Simulation summary

MnCu (space group P4/mmm), on the lattice of MnPd; WC; net moment 0.0 μB/atom
rhombohedral LiCaRuGa₃ (space group R3m), +1.5% biaxial strain in the (0001) plane; HISS+SOC; volume 18 Å³/atom
vacancy-ordered double perovskite Rb2SnCl6 (space group Fm-3m), -1% uniaxial strain along [001]; MACE-MPA-0 (machine-learned potential); energy relative to the unstrained cell 0.091 meV/atom; uniaxial stress, positive in tension -0.092 GPa
monoclinic GaAlO₃ (space group P2₁/m); PBEsol; energy of formation -2.5 eV/atom
NiCu (space group Pm-3m); PET-OMat-S (machine-learned potential); volume 11 Å³/atom
monoclinic CaGaTaO₅ (space group C2/c); r2SCAN; mean electronic relative permittivity 3.888; long-wavelength refractive index (mean over directions) 1.972
triclinic In₆AsP₃Sb₂ (space group P1); PBEsol; volume 29 Å³/atom
cubic Ta₃Ir (space group Pm3̄n); PBEsol; energy of formation -0.5 eV/atom
monoclinic Sn₂PtS₃Se₃ (space group Cm); r2SCAN+rVV10; hole mass (harmonic mean over directions) 0.647 m_e
Ag5BiF8 (space group C2/m); WC; volume 16 Å³/atom
orthorhombic Fe₃CoNi (space group Cmcm); PBEsol (remark: doubtful: the cell and its end members may not have kept one structure); energy of mixing from Fe3Co2 and Fe3Ni2 in the Fmmm structure 48.38 meV/atom
NH4At (space group P-43m); r2SCAN; theoretical band gap 2.9 eV